formula; space group; system; theory; remark; result; measured
LaFeSi3; Fmm2; -; BEEF-vdW; -; N(E) within ~0.4 eV of E_F 0.512 states/eV per atom; -
AgCuB2S2Se2; No. 5; -; DFT (r2SCAN); -; volume per atom 16.5 A^3/atom; -
Zn4V3; No. 191; -; hybrid DFT (HSE06); -; computed band gap 0.00 eV; -
LaAlS2; P21/m; -; DD-r2SCANH; -; computed band gap 1.42 eV; -
PdNiCo4Y6; No. 139; -; PBEsol+SOC; -; computed band gap 0.00 eV; -
V2Ba2Se2OF2; No. 139; -0.75% uniaxial strain along [100]; r2SCAN+D3(BJ); not the ground state; net magnetic moment μ 0.67 μB per atom; -
CaMg5As4; P-3m1; -; optB88-vdW; -; computed minimum direct band gap 1.217 eV; -
Sc2Se3; Pnma; +4.5% biaxial strain in the (001) plane; DFT (PBEsol); doubtful: the gap is so narrow that the bands may be crossed or inverted; computed minimum direct band gap 0.074 eV; unstrained Sc2Se3 (Fddd): band gap 2.13 eV
CdBaB2O5; No. 5; -; DFT (PBEsol); -; "transverse sound velocity v_t of the polycrystalline aggregate 1.799 km/s; θ_D from the mean sound velocity 252.1 K"; -
SnCsF3; No. 161; -; SevenNet-0 (machine-learned potential); -; formation energy per atom -2.50 eV/atom; -
CaZnIn; I4/mmm; -; DFT (PBEsol); without LO-TO splitting; highest optical phonon frequency at Γ 179 cm^-1; -
ordered PbGe0.25Sn0.75; No. 38; -2.4% biaxial strain in the (010) plane; hybrid DFT (HSE06); -; computed band gap 0.00 eV; -
WNbCSn; P-3m1; -; PET-MAD-S 1.6 (machine-learned potential); -; bulk modulus K 162 GPa; -
Zr2NTe; P63/mmc; -; DFT (PBEsol); -; ρ(300 K) 22.4 μΩ cm; -
YGaCO; R-3m; -1.5% uniaxial strain along [1-100]; DFT (r2SCAN); -; static relative permittivity 19.0; -
ordered Ba0.75Ca0.25HN; No. 107; -; DFT (PBEsol); -; volume per atom 15.6 A^3/atom; -
ordered Hg0.4Zn0.6S0.4Te0.6; No. 160; +0.5% biaxial strain in the (10-10) plane; DFT (r2SCAN); -; out-of-plane strain normal to (10-10) -0.511 %; -
BaSeSO6; No. 146; -; optPBE-vdW; -; formation energy per atom -1.53 eV/atom; -
Ag2B2TeS2Se; C2; -; DFT (PBEsol); -; static relative permittivity 13.0; -
Y2La2Ge2O; No. 139; -; DFT (PBEsol); -; bulk modulus K 81 GPa; -
AlAsSiSe; P3m1; -; r2SCAN+D3(BJ); -; effective mass of electrons 0.47 m₀; -
Sr3AlPO3; P63/mmc; -; r2SCAN+D4; doubtful; m_h* (harmonic average over directions) 1.094 m₀; -
WTiTa2C2; No. 156; -; DFT (r2SCAN); -; volume per atom 13.2 A^3/atom; -
YScN2; No. 59; -; TASK; -; m_h* (harmonic average over directions) 0.374 m₀; -